First-principles data

| compound | space group | system | functional | remark | result |
|---|---|---|---|---|---|
| WMoSSe3 | P21/m | sheet, 4 layers | HSE06+D3 | - | EA 3.63 eV |
| Ni6Sc2B | Fm-3m | Al replacing B (AlB), 1 out of 4 | DFT-r2SCAN | - | substitution energy E_sub 1.36 eV |
| Zn5HgTe6 | R3 | neutral Zn-on-Te antisite (ZnTe) (site 2 of 4), supercell size: 24 atoms, reference: pure elements | DFT-PBEsol | - | defect formation enthalpy ΔH_f 3.56 eV |
| PdNb5Se8 | Pm | middle pair | PET-OMat-S (machine-learned potential) | - | pair association energy (negative favors association) 0.054 eV |
| Hf4AlC2Te | P-6m2 | - | DFT-r2SCAN | - | volume per atom 17.1 A^3/atom |
| LaIr2GeSi | I4mm | (100) surface, 4.1 Å film | r2SCAN+SOC | doubtful | work function Φ 4.13 eV |
| ilmenite-type SnCaO3 | - | (10-11) surface plane, slab thickness = 18.2 Å | DFT (LDA) | - | EA 3.20 eV |
| In2Ir3ScZr | Pm | - | MACE-MPA-0 (machine-learned potential) | - | volume per atom 19.0 A^3/atom |
| CoTi3Zr3Se2 | P-62m | - | BLYP | doubtful: it includes the strain energy of another functional's geometry | formation energy from the elements -0.63 eV/atom |
| AlB2-type TiB2 | - | Cl replacing B (ClB), 1 out of 16 | rev-vdW-DF2 | - | DOS within ~0.4 eV of E_F 0.362 states/eV per atom |
| HgAg2SiS3Se | Cm | - | DFT-HSE06 | - | shortest interatomic distance 2.132 Å |
| Al4Au4Y3Sr | Pm | - | DFT-PBEsol | - | formation energy from the elements -0.77 eV/atom |
| InLaSr | P6_3/mmc | neutral La-on-In antisite (LaIn), supercell size: 36 atoms, reference: pure elements | DFT-HSE06 | doubtful: it includes the strain energy of another functional's geometry | defect formation enthalpy ΔH_f 3.24 eV |
| Sc4SeTe5 | C2/m | - | DFT-r2SCAN | - | DOS within ~0.4 eV of E_F 0.184 states/eV per atom |
| M-type TaGdO4 | C2/c | - | PBEsol+SOC | - | calculated largest energy gap near the Fermi level 3.289 eV; calculated HOMO-LUMO gap 3.289 eV |
| ScZrSnC | P-6m2 | - | DFT-HSE06 | doubtful: it includes the strain energy of another functional's geometry | formation energy from the elements -0.88 eV/atom |
| GaCoGe | F-43m | - | DFT-PBEsol | - | formation energy from the elements -0.21 eV/atom |
| CaAg4Zn2 | I4/mmm | (101) surface, 12.5 Å film | vdW-DF-cx | doubtful: it includes the strain energy of another functional's geometry | surface energy σ 1.39 J m⁻² |
| SnGeSi5C | I-4 | - | DFT-PBEsol | - | formation energy from the elements 0.11 eV/atom |
| NiCo | P-3m1 | neutral Co-on-Ni antisite (CoNi), in the nickel-rich limit, using a cell of 36 atoms | DFT-r2SCAN | - | defect formation enthalpy ΔH_f 0.02 eV |
| anticotunnite Li2O | - | (010) surface plane, slab thickness = 9.3 Å | DFT-PBEsol | - | valence band maximum below the vacuum level 3.84 eV |
| Nb2Se | C2/m | (100) surface plane, slab thickness = 20.8 Å | DFT-HSE06 | - | calculated energy gap 0.00 eV |
| Al3CoRu2 | Fmmm | Pt replacing Al (PtAl) (next to 2 Co and 6 Ru), 1 out of 12 | DFT-HSE06 | doubtful: it includes the strain energy of another functional's geometry | substitution energy E_sub 1.96 eV |
| Tl2PbZrS4 | C2/c | neutral H interstitial, 32-atom cell | optB88-vdW | doubtful | total magnetic moment per cell 0.232 μB; maximum local spin moment 0.067 μB |
| TaMoSi | Ima2 | (010) surface, 12.0 Å film | vdW-DF-cx | doubtful: it includes the strain energy of another functional's geometry | surface energy σ 3.36 J m⁻² |
| InLuO3 | Pnma | (100) surface plane, slab thickness = 11.4 Å | HISS+SOC | doubtful: it includes the strain energy of another functional's geometry | surface energy σ 1.47 J m⁻² |
| BiSbSeTe2 | - | sheet | DFT (LDA) | doubtful | EA 4.83 eV |
| LaScGeO5 | C2/c | Ba substituting for La, 1 in 4 | DFT-r2SCAN | - | substitution energy E_sub 3.89 eV |
| ULi3O4 | I4/mmm | (100) surface plane, slab thickness = 4.4 Å | DFT-r2SCAN | doubtful: it includes the strain energy of another functional's geometry | surface energy σ 0.69 J m⁻² |
| RuMg2H6 | Fm-3m | (111) surface plane, slab thickness = 7.6 Å | DFT-PBEsol | - | EA 2.32 eV |
| Y3SeS2 | P-3m1 | neutral S self-interstitial (S_i), supercell size: 24 atoms, reference: pure elements | MS-B86bl | doubtful: it includes the strain energy of another functional's geometry | defect formation enthalpy ΔH_f 1.50 eV |
| RhHfSi | Pnma | neutral Hf-site vacancy (VHf), 24 atoms/cell | HSE03 | - | DOS within ~0.4 eV of E_F 0.479 states/eV per atom |